Compound & Space group & System & Method & Remark & Result \\
\hline
PdRb$_2$F$_6$(111) & Fm-3m & 9.9 Å thick film & BEEF-vdW & - & electron affinity 4.75 eV \\
LaRhGe & I41md & - & r²SCAN+D3(BJ)-ATM+SOC & - & theoretical band gap 0.00 eV \\
CuAu$_3$Mg$_4$(11-20) & R-3m & 6.8 Å thick film & HSE & - & density of states within about 0.2 eV of the Fermi level 0.282 states/eV per atom \\
Zn$_{15}$Ir & P-6m2 & Ag$_{Zn}$ defect (site 1 of 5), 1 out of 45 & GGA-PBEsol & - & substitution energy -0.12 eV \\
Nb$_5$Ta$_2$(0001) & R-3m & 6.6 Å thick film & r²SCAN & - & mean distance to the nearest neighbour 2.674 Å; distance between the film's outermost nuclei 5.020 Å; shortest distance between two atoms 2.510 Å \\
CdAs$_2$ (cadmium diarsenide) & P2$_1$/c & (100) slab, 9.6 Å thick film & GGA-PBEsol & - & theoretical smallest direct gap 0.647 eV \\
orthorhombic AsLi2NaO4 & #31 & nitrogen incorporated on the oxygen sublattice (site 2 of 3), 1 in 16 & r²SCAN & - & theoretical gap between filled and empty levels 1.615 eV \\
Ni$_3$PdCo & Cm & - & HSE & - & net magnetic moment 0.98 μB/atom \\
ordered Sc$_4$Al$_{0.5}$In$_{0.5}$SeS$_2$ & C2/m & - & r²SCAN+SOC & doubtful: it includes the strain energy of another functional's geometry & energy of mixing from Sc4InSeS2 and Sc4AlSeS2 in the P2/m structure 2.012 meV/atom \\
ordered PtS$_{0.5}$Se$_{1.5}$ & - & S$_{Pt}^{0}$ defect (next to 1 S and 5 Se) in a sheet, relative to the pure elements, supercell of 24 atoms & TM & doubtful: it includes the strain energy of another functional's geometry & formation energy 2.10 eV \\
TlHgCsCl$_6$ & P312 & - & GGA-PBEsol & doubtful & hole mass (harmonic mean over directions) 4.271 m_e \\
ordered Cd$_{0.8}$Hg$_{0.2}$Se$_{0.2}$Te$_{0.8}$(100) & Imm2 & 9.1 Å thick film & r²SCAN & - & electron affinity 3.97 eV \\